Simulation summary

formula  symmetry  system  functional  remark  result
TiHf2NbO8  Pmmm  neutral O vacancy (next to 2 Hf and 1 Nb), 36-atom cell  optB88-vdW  -  electronic DOS in a window of about ±0.4 eV centered on the Fermi energy 0.243 states/eV per atom
NiMn  P4/mmm  mercury atom occupying a nickel lattice site (Hg<sub>Ni</sub>), sublattice concentration 1/18  r²SCAN+rVV10  -  electronic DOS in a window of about ±0.4 eV centered on the Fermi energy 0.542 states/eV per atom; total spin moment m<sub>s</sub> of the cell 0.000 μ_B; max. atomic spin moment m<sub>s</sub> 3.617 μ_B
Ti<sub>4</sub>Nb<sub>3</sub>Al<sub>9</sub>  P4/mmm  neutral niobium vacancy (V<sub>Nb</sub>) (site 2 of 2), periodic cell with 32 atoms  LAK  -  electronic DOS in a window of about ±0.4 eV centered on the Fermi energy 0.572 states/eV per atom
PbSi5  P3m1  Al substituting for Pb, 1 in 4  DFT (LDA)  -  electronic DOS in a window of about ±0.4 eV centered on the Fermi energy 0.118 states/eV per atom
GeCSi<sub>6</sub>  Cm  -  GFN1-xTB (tight binding)  -  electronic DOS in a window of about ±0.4 eV centered on the Fermi energy 0.099 states/eV per atom; mixing energy relative to GeSi<sub>3</sub> and CSi<sub>3</sub> in the C2/m structure -5.536 meV atom⁻¹
Ta2Nb2V2C5N  Pm  -  DFT-PBEsol  -  electronic DOS in a window of about ±0.4 eV centered on the Fermi energy 0.472 states/eV per atom; mixing energy relative to TaNbVN<sub>3</sub> and TaNbVC<sub>3</sub> in the P-6 structure 0.210 meV atom⁻¹
Ta<sub>2</sub>Hf<sub>2</sub>CN<sub>3</sub>  P-6m2  molybdenum atom occupying a hafnium lattice site (Mo<sub>Hf</sub>), sublattice concentration 1/8  DFT-r2SCAN  -  electronic DOS in a window of about ±0.4 eV centered on the Fermi energy 0.293 states/eV per atom
V2TaNbS8  Immm  -  DFT-r2SCAN  -  electronic DOS in a window of about ±0.4 eV centered on the Fermi energy 0.618 states/eV per atom
NbMo2S3Se3  P3m1  neutral S-on-Mo antisite (site 1 of 2), 36-atom cell  SCAN  doubtful  electronic DOS in a window of about ±0.4 eV centered on the Fermi energy 0.372 states/eV per atom
NiCuAl<sub>2</sub>  P4/mmm  -  DFT-PBE  -  electronic DOS in a window of about ±0.4 eV centered on the Fermi energy 0.241 states/eV per atom; VRH shear modulus G 62.41 GPa; E<sub>VRH</sub> 162.8 GPa; elastic constant C<sub>11</sub> 178.6 GPa; elastic constant C<sub>12</sub> 120.2 GPa; elastic constant C<sub>13</sub> 119.9 GPa
TiW  Cmmm  hafnium atom occupying a titanium lattice site (Hf<sub>Ti</sub>), 6.25% Hf doping  DFT-PBEsol  -  electronic DOS in a window of about ±0.4 eV centered on the Fermi energy 1.182 states/eV per atom
Ba<sub>2</sub>NbTiO<sub>6</sub>  P4/mmm  yttrium atom occupying a barium lattice site (Y<sub>Ba</sub>), sublattice concentration 1/6  DFT-PBE  -  electronic DOS in a window of about ±0.4 eV centered on the Fermi energy 0.258 states/eV per atom
Sc<sub>5</sub>N<sub>4</sub>P  R-3m  -  DFT-r2SCAN  -  electronic DOS in a window of about ±0.4 eV centered on the Fermi energy 0.144 states/eV per atom
TaNbS2Se2  P3m1  Br substituting for Se (site 1 of 4), 25% Br  r²SCAN+rVV10  doubtful  electronic DOS in a window of about ±0.4 eV centered on the Fermi energy 0.531 states/eV per atom
WSiC<sub>2</sub>  P6<sub>3</sub>mc  -  DFT-r2SCAN  -  electronic DOS in a window of about ±0.4 eV centered on the Fermi energy 0.430 states/eV per atom
Si<sub>7</sub>C  P-43m  -  DFT-PBEsol  -  electronic DOS in a window of about ±0.4 eV centered on the Fermi energy 0.095 states/eV per atom